r²SCAN-D4/SMD//B3LYP-D4 with no outer waters gives the aqueous conversion of [Hf(H3SiO4)(OH)3(H2O)2] (distorted octahedral, singlet, ligand bound by 1 O, protonated at O ×3) to [Hf(H3SiO4)(OH)3(H2O)] (trigonal bipyramidal, singlet, ligand bound by 1 O, protonated at O ×3) (balanced by liquid water; ligand, in any protonation state: silicate) (remark: not checked against measurements) a standard Gibbs free energy change at 25 °C of 11.8 kJ/mol. PBE0-D3(BJ)/SMD//B3LYP-D4 with no outer waters predicts that the aqueous conversion of [Ge(H2O)4]²⁺ (distorted seesaw, singlet) to [Ge(H2O)3]²⁺ (trigonal pyramidal, singlet) (balanced by liquid water) (remark: not checked against measurements) has a standard Gibbs free energy change at 25 °C of 8.3 kJ/mol. r²SCAN-D4/SMD//B3LYP-D4 with no outer waters predicts that the aqueous conversion of [Co(C2H4O7P2)(H2O)3]⁻ (octahedral, quintet, ligand bound by 1 alcohol O and 2 phosphoryl O, protonated at phosphoryl O) to [Co(C2H5O7P2)(OH)(H2O)3]⁻ (octahedral, singlet, ligand bound by 2 phosphoryl O, protonated at alcohol O and phosphoryl O) (balanced by liquid water; ligand, in any protonation state: 1-hydroxyethane-1,1-diphosphonate) (remark: not checked against measurements; a ligand is largely a radical, so the oxidation state is only formal) has a standard Gibbs free energy change at 25 °C of -3.1 kJ/mol. ωB97M-V/SMD//B3LYP-D4 with 12 explicit outer waters and a learned potential's vibrations gives the aqueous conversion of [Sn(C6H5N3)(OH)(H2O)2]⁺ (seesaw, singlet, ligand bound by 1 ring N, protonated at ring N) to [Sn(C6H5N3)(OH)(H2O)3]⁺ (square pyramidal, singlet, ligand bound by 1 ring N, protonated at ring N) (balanced by liquid water; ligand, in any protonation state: benzotriazole) (remark: not checked against measurements; unsure by about 10 kJ/mol) a standard Gibbs free energy change at 25 °C of 27.0 kJ/mol. r²SCAN-D4/SMD//B3LYP-D4 with no outer waters predicts that the aqueous conversion of [Ti(C3H3O4)2(OH)2(H2O)] (distorted octahedral, singlet, ligand bound by 3 carboxyl O, protonated at carboxyl O ×2) to [Ti(C3H2O4)(C3H3O4)(OH)(H2O)] (octahedral, singlet, ligand bound by 4 carboxyl O, protonated at carboxyl O) (balanced by liquid water; ligand, in any protonation state: malonate) (remark: not checked against measurements) has a standard Gibbs free energy change at 25 °C of 0.8 kJ/mol. ωB97M-V/SMD//B3LYP-D4 with no outer waters predicts that the aqueous conversion of [Co(C2H7NO)(H2O)4]²⁺ (octahedral, quartet, ligand bound by 1 alcohol OH and 1 amine N, protonated at coordinated alcohol O) to [Co(C2H7NO)(H2O)5]²⁺ (octahedral, quartet, ligand bound by 1 amine N, protonated at alcohol O) (balanced by liquid water; ligand, in any protonation state: ethanolamine) (remark: not checked against measurements) has a standard Gibbs free energy change at 25 °C of 21.8 kJ/mol. r²SCAN-D4/SMD//B3LYP-D4 with no outer waters predicts that the aqueous conversion of [Cd(C2H2N3)(H2O)5]⁺ (octahedral, singlet, ligand bound by 1 ring N) to [Cd(C2H3N3)(OH)(H2O)3]⁺ (trigonal bipyramidal, singlet, ligand bound by 1 ring N, protonated at ring N) (balanced by liquid water; ligand, in any protonation state: 1,2,4-triazole) (remark: not checked against measurements) has a standard Gibbs free energy change at 25 °C of 18.1 kJ/mol. PBE0-D3(BJ)/SMD//B3LYP-D4 with no outer waters gives the aqueous conversion of [RuO2(OH)(H2O)2]⁺ (trigonal bipyramidal, singlet) to [RuO2(OH)(H2O)2]⁺ (trigonal bipyramidal, triplet) (remark: not checked against measurements; a closed shell was kept, though an open one is lower) a standard Gibbs free energy change at 25 °C of -7.2 kJ/mol. ωB97M-V/SMD//B3LYP-D4 with 12 explicit outer waters and a learned potential's vibrations predicts that the aqueous conversion of [In(C2F3O2)(H2O)5]²⁺ (octahedral, singlet, ligand bound by 1 carboxyl O) to [In(C2F3O2)(H2O)6]²⁺ (capped trigonal prismatic, singlet, ligand bound by 1 carboxyl O) (balanced by liquid water; ligand, in any protonation state: trifluoroacetate) (remark: not checked against measurements; unsure by about 10 kJ/mol) has a standard Gibbs free energy change at 25 °C of 23.0 kJ/mol. r²SCAN-D4/SMD//B3LYP-D4 with no outer waters predicts that the aqueous conversion of [TiOCl(H2O)4]⁺ (distorted octahedral, singlet) to [TiCl(OH)2(H2O)3]⁺ (octahedral, singlet) (balanced by liquid water) (remark: not checked against measurements) has a standard Gibbs free energy change at 25 °C of -7.2 kJ/mol. LC-ωPBE-D3(BJ)/SMD//B3LYP-D4 with no outer waters gives the aqueous conversion of [CdF3(H2O)2]⁻ (distorted trigonal bipyramidal, singlet) to [CdF3(H2O)4]⁻ (pentagonal bipyramidal, singlet) (balanced by liquid water) (remark: not checked against measurements) a standard Gibbs free energy change at 25 °C of 24.1 kJ/mol. ωB97M-V/SMD//B3LYP-D4 with no outer waters gives the aqueous conversion of [Ru(H2P2O7)(H2O)5]⁺ (octahedral, doublet, ligand bound by 1 phosphoryl O, protonated at phosphoryl O ×2) to [Ru(H2P2O7)(H2O)4]⁺ (octahedral, doublet, ligand bound by 2 phosphoryl O, protonated at phosphoryl O ×2) (balanced by liquid water; ligand, in any protonation state: pyrophosphate) (remark: not checked against measurements) a standard Gibbs free energy change at 25 °C of -17.2 kJ/mol. ωB97M-V/SMD//B3LYP-D4 with no outer waters gives the aqueous conversion of [Hg(C5H7O2)(H2O)]⁺ (linear, singlet, ligand bound by 1 C) to [Hg(C5H7O2)(H2O)3]⁺ (seesaw, singlet, ligand bound by 1 C) (balanced by liquid water; ligand, in any protonation state: acetylacetonate) (remark: not checked against measurements) a standard Gibbs free energy change at 25 °C of 3.6 kJ/mol. ωB97M-V/SMD//B3LYP-D4 with no outer waters predicts that the aqueous conversion of [Zn(CH4N2O)(H2O)5]²⁺ (octahedral, singlet, ligand bound by 1 carbonyl O) to [Zn(CH4N2O)(H2O)4]²⁺ (trigonal bipyramidal, singlet, ligand bound by 1 carbonyl O) (balanced by liquid water; ligand, in any protonation state: urea) (remark: not checked against measurements) has a standard Gibbs free energy change at 25 °C of 13.1 kJ/mol. ωB97M-V/SMD//B3LYP-D4 with no outer waters gives the aqueous conversion of [Fe(C2H7O7P2)(H2O)4]²⁺ (octahedral, sextet, ligand bound by 2 phosphoryl O, protonated at alcohol O and phosphoryl O ×3) to [Fe(C2H7O7P2)(H2O)5]²⁺ (octahedral, sextet, ligand bound by 1 phosphoryl O, protonated at alcohol O and phosphoryl O ×3) (balanced by liquid water; ligand, in any protonation state: 1-hydroxyethane-1,1-diphosphonate) (remark: not checked against measurements) a standard Gibbs free energy change at 25 °C of 9.7 kJ/mol. PBE0-D3(BJ)/SMD//B3LYP-D4 with no outer waters gives the aqueous conversion of [GeF3(OH)(H2O)2] (octahedral, singlet) to [GeF3(OH)(H2O)] (trigonal bipyramidal, singlet) (balanced by liquid water) (remark: not checked against measurements) a standard Gibbs free energy change at 25 °C of -1.1 kJ/mol. LC-ωPBE-D3(BJ)/SMD//B3LYP-D4 with no outer waters gives the aqueous conversion of [Ba(HPO4)(H2O)8] (capped square antiprismatic, singlet, ligand bound by 1 phosphoryl O, protonated at phosphoryl O) to [Ba(HPO4)(H2O)7] (dodecahedral, singlet, ligand bound by 1 phosphoryl O, protonated at phosphoryl O) (balanced by liquid water; ligand, in any protonation state: phosphate) (remark: not checked against measurements) a standard Gibbs free energy change at 25 °C of -11.6 kJ/mol. LC-ωPBE-D3(BJ)/SMD//B3LYP-D4 with no outer waters gives the aqueous conversion of [MnF5]²⁻ (square pyramidal, quintet) to [MnF5(H2O)]²⁻ (octahedral, quintet) (balanced by liquid water) (remark: not checked against measurements) a standard Gibbs free energy change at 25 °C of 12.0 kJ/mol. LC-ωPBE-D3(BJ)/SMD//B3LYP-D4 with no outer waters gives the aqueous conversion of [VOCl2(OH)(H2O)]⁻ (distorted trigonal bipyramidal, doublet) to [VOCl2(OH)]⁻ (tetrahedral, doublet) (balanced by liquid water) (remark: not checked against measurements) a standard Gibbs free energy change at 25 °C of 14.4 kJ/mol. LC-ωPBE-D3(BJ)/SMD//B3LYP-D4 with no outer waters gives the aqueous conversion of [Zn(HCO3)(OH)(H2O)3] (trigonal bipyramidal, singlet, ligand bound by 1 O, protonated at O) to [Zn(HCO3)(OH)(H2O)2] (tetrahedral, singlet, ligand bound by 1 O, protonated at O) (balanced by liquid water; ligand, in any protonation state: carbonate) (remark: not checked against measurements) a standard Gibbs free energy change at 25 °C of -8.7 kJ/mol. ωB97M-V/SMD//B3LYP-D4 with 12 explicit outer waters and a learned potential's vibrations predicts that the aqueous conversion of [Hf(C2H5O7P2)(OH)(H2O)3] (pentagonal bipyramidal, singlet, ligand bound by 3 phosphoryl O, protonated at alcohol O and phosphoryl O) to [Hf(C2H5O7P2)(OH)(H2O)4] (dodecahedral, singlet, ligand bound by 3 phosphoryl O, protonated at alcohol O and phosphoryl O) (balanced by liquid water; ligand, in any protonation state: 1-hydroxyethane-1,1-diphosphonate) (remark: not checked against measurements; unsure by about 10 kJ/mol) has a standard Gibbs free energy change at 25 °C of 8.0 kJ/mol. LC-ωPBE-D3(BJ)/SMD//B3LYP-D4 with no outer waters predicts that the aqueous conversion of [Ta(O2)(OH)4(H2O)]⁻ (distorted pentagonal bipyramidal, singlet, ligand bound by 2 O) to [TaO(O2)(OH)2(H2O)]⁻ (octahedral, singlet, ligand bound by 2 O) (balanced by liquid water; ligand, in any protonation state: peroxide) (remark: not checked against measurements) has a standard Gibbs free energy change at 25 °C of 9.8 kJ/mol. ωB97M-V/SMD//B3LYP-D4 with no outer waters predicts that the aqueous conversion of [Cu(C10H12N2O8)]²⁻ (distorted octahedral, doublet, ligand bound by 2 amine N and 4 carboxyl O) to [Cu(C10H12N2O8)(H2O)]²⁻ (octahedral, doublet, ligand bound by 2 amine N and 3 carboxyl O) (balanced by liquid water; ligand, in any protonation state: ethylenediaminetetraacetate) (remark: not checked against measurements) has a standard Gibbs free energy change at 25 °C of 14.4 kJ/mol. LC-ωPBE-D3(BJ)/SMD//B3LYP-D4 with no outer waters predicts that the aqueous conversion of [Zn(C2H7NO)(OH)(H2O)]⁺ (distorted tetrahedral, singlet, ligand bound by 1 alcohol OH and 1 amine N, protonated at coordinated alcohol O) to [Zn(C2H7NO)(OH)(H2O)2]⁺ (tetrahedral, singlet, ligand bound by 1 amine N, protonated at alcohol O) (balanced by liquid water; ligand, in any protonation state: ethanolamine) (remark: not checked against measurements) has a standard Gibbs free energy change at 25 °C of 15.0 kJ/mol. ωB97M-V/SMD//B3LYP-D4 with 12 explicit outer waters and a learned potential's vibrations gives the aqueous conversion of [AsO(OH)3] (tetrahedral, singlet) to [As(OH)5] (trigonal bipyramidal, singlet) (balanced by liquid water) (remark: not checked against measurements; unsure by about 10 kJ/mol) a standard Gibbs free energy change at 25 °C of 32.0 kJ/mol. ωB97M-V/SMD//B3LYP-D4 with no outer waters predicts that the aqueous conversion of [Co(HO2)(OH)(H2O)4] (octahedral, quartet, ligand bound by 1 O, protonated at O) to [Co(HO2)(OH)(H2O)3] (trigonal bipyramidal, quartet, ligand bound by 1 O, protonated at O) (balanced by liquid water; ligand, in any protonation state: peroxide) (remark: not checked against measurements) has a standard Gibbs free energy change at 25 °C of -5.1 kJ/mol. PBE0-D3(BJ)/SMD//B3LYP-D4 with no outer waters predicts that the aqueous conversion of [VO2(C2O4)(H2O)]⁻ (distorted trigonal bipyramidal, singlet, ligand bound by 2 carboxyl O) to [VO2(C2O4)(H2O)2]⁻ (octahedral, singlet, ligand bound by 2 carboxyl O) (balanced by liquid water; ligand, in any protonation state: oxalate) (remark: not checked against measurements) has a standard Gibbs free energy change at 25 °C of 24.9 kJ/mol. LC-ωPBE-D3(BJ)/SMD//B3LYP-D4 with no outer waters predicts that the aqueous conversion of [Cu(C2H2N3)(H2O)4]⁺ (square pyramidal, doublet, ligand bound by 1 ring N) to [Cu(C2H2N3)(H2O)3]⁺ (square planar, doublet, ligand bound by 1 ring N) (balanced by liquid water; ligand, in any protonation state: 1,2,3-triazole) (remark: not checked against measurements) has a standard Gibbs free energy change at 25 °C of 6.4 kJ/mol. r²SCAN-D4/SMD//B3LYP-D4 with no outer waters gives the aqueous conversion of [Cu(C7H5O2)(H2O)5]⁺ (octahedral, doublet, ligand bound by 1 carboxyl O) to [Cu(C7H5O2)(H2O)3]⁺ (square pyramidal, doublet, ligand bound by 2 carboxyl O) (balanced by liquid water; ligand, in any protonation state: benzoate) (remark: not checked against measurements) a standard Gibbs free energy change at 25 °C of 3.8 kJ/mol. ωB97M-V/SMD//B3LYP-D4 with no outer waters gives the aqueous conversion of [La(SO4)(H2O)7]⁺ (capped square antiprismatic, singlet, ligand bound by 2 sulfuryl O) to [La(SO4)(H2O)7]⁺ (square antiprismatic, singlet, ligand bound by 1 sulfuryl O) (ligand, in any protonation state: sulfate) (remark: not checked against measurements) a standard Gibbs free energy change at 25 °C of 10.3 kJ/mol. ωB97M-V/SMD//B3LYP-D4 with no outer waters gives the aqueous conversion of [Ce(C6H5O7)(H2O)6] (capped square antiprismatic, doublet, ligand bound by 1 alcohol OH and 2 carboxyl O, protonated at coordinated alcohol O) to [Ce(C6H5O7)(H2O)5] (dodecahedral, doublet, ligand bound by 1 alcohol OH and 2 carboxyl O, protonated at coordinated alcohol O) (balanced by liquid water; ligand, in any protonation state: citrate) (remark: not checked against measurements) a standard Gibbs free energy change at 25 °C of -3.1 kJ/mol. ωB97M-V/SMD//B3LYP-D4 with 12 explicit outer waters and a learned potential's vibrations predicts that the aqueous conversion of [Ag(C2H3N3)(H2O)2]⁺ (T-shaped, singlet, ligand bound by 1 ring N, protonated at ring N) to [Ag(C2H3N3)(H2O)]⁺ (linear, singlet, ligand bound by 1 ring N, protonated at ring N) (balanced by liquid water; ligand, in any protonation state: 1,2,4-triazole) (remark: not checked against measurements; unsure by about 10 kJ/mol) has a standard Gibbs free energy change at 25 °C of 8.0 kJ/mol.